compound, space group, system, method, result
Y2CoNi4Si3, P-4m2, -2% uniaxial strain parallel to [100], PBEsol, reflectance at 589 nm 54.64 %; refractive index at 589 nm 2.342; extinction coefficient at 589 nm 3.079; refractive index at 193 nm 1.881; extinction coefficient at 193 nm 1.924
BaScGeF, P4/nmm, -, SCAN, calculated band gap 0.88 eV